We ran r²SCAN on the fcc-Ir(111)/melt-quenched-TiN/fcc-Ir(111) stack with a barrier of about 5 Å (mean of 3 small samples, listed from the bottom up, close-packed rows parallel, the two leads aligned) (remark: this method missed its lab check; a learned potential made the glass; the film has reacted with the leads) and found that its rigid-separation work at the weakest cleavage plane is 4.06 J/m2 and its W_sep (relaxed) at the weakest rigid cut is 3.06 J/m2. We ran r²SCAN on nickel in an interstitial position (Ni_i) in tausonite (SrTiO3) and found that its net atomic charge of Ni from Bader analysis, defect charge state +4 is 1.20 e, its net atomic charge of Ni from Bader analysis, defect charge state +3 is 1.16 e and its net atomic charge of Ni from Bader analysis, defect charge state +2 is 0.94 e. We ran r2SCAN ΔSCF on r2SCAN+rVV10 geometries on a C atom (in CH3S; bonded to 3 H and S) of reacted MeSH (split into CH3S (on Si) and H (on Si)) on clean NiSi(010) surface (indexed in Pnma with b as the shortest axis) (adsorbed at an areal density of 0.89/nm²) (remark: not checked against measurements; the thin slab distorts; the surface is metastable, as it has a lower form; other products may be lower) and found that its core-level C 1s binding-energy shift (relative to C bonded to 3 H and S in gaseous MeSH, after adding the adsorbate-free surface's work function) is -1.94 eV, its initial-state part of the C 1s shift (relative to C bonded to 3 H and S in gaseous MeSH, after adding the adsorbate-free surface's work function) is 0.97 eV and its final-state (screening) part of the C 1s shift (relative to C bonded to 3 H and S in gaseous MeSH, after adding the adsorbate-free surface's work function) is -2.91 eV. When the etch step (*Ge)3GeF + HF(g) → (*Ge)2GeF2 + *GeH (HF breaking the Ge-Ge back bond) on Ge(111) with a monolayer of F (one on each outermost Ge atom) (1.25 nm² surface cell) is calculated with transition-state theory on rev-vdW-DF2//r2SCAN+rVV10 (remark: r2SCAN+rVV10 missed its lab check on barriers), the log₁₀[k(25 °C)/s⁻¹] for reaction from the adsorbed complex is -15.7 and the log₁₀[k(250 °C)/s⁻¹] for reaction from the adsorbed complex is -3.6.